1. monoclinic W2GeSi3 (Cm): PET-MAD-S 1.6 (machine-learned potential) formation energy per atom -0.2 eV/atom